Computed values

Q: What does HSE give for tetragonal AgAl8Ti2 in P4/mmm?
A: The calculated Eg is 0.00 eV.

Q: What does HSE give for NiAs-type ScTe in P63/mmc (+1% biaxial strain in the (11-20) plane)?
A: The calculated Eg is 0.00 eV.

Task: estimate the GGA-PBEsol result for ZrScRh10 in C2/m (-0.75% uniaxial strain along [100]).
Answer: calculated Eg 0.00 eV

Q: What does r2SCAN+SOC give for monoclinic BrClH2O2PbSr in Cm (uniaxially strained by +2% along [100])?
A: The calculated Eg is 3.35 eV.

Q: What does HSE give for trigonal Cu2Ni in P-3m1 (uniaxially strained by +2.25% along [11-20])?
A: The calculated Eg is 0.00 eV.

Q: What does HSE give for tetragonal Ga2PoS4 in I4/m (under biaxial strain of +2.4% in the (001) plane)?
A: The calculated Eg is 2.58 eV.

Task: estimate the HSE12s result for rhombohedral Al2B2O7Sr in R32 (in the CaAl2B2O7 lattice).
Answer: calculated Eg 6.87 eV

Q: What does optB88-vdW give for trigonal Au2Ga2S3Se in P3m1 (under 3 GPa pressure)?
A: The calculated Eg is 0.00 eV.

Task: estimate the HSE result for trigonal Al3AsGaN3 in P3m1 (in the GaAl3N3Sb lattice).
Answer: calculated Eg 0.00 eV

Task: estimate the HSE result for rhombohedral KLaO2 in R-3m.
Answer: calculated Eg 5.27 eV

Q: What does DD-r2SCANH give for tetragonal GeIn2MgN4 in I-4 (in the MgGa2GeN4 lattice)?
A: The calculated Eg is 3.24 eV.

Task: estimate the HSEsol result for orthorhombic Fe2IrPb4RuSr2 in C222.
Answer: calculated Eg 0.00 eV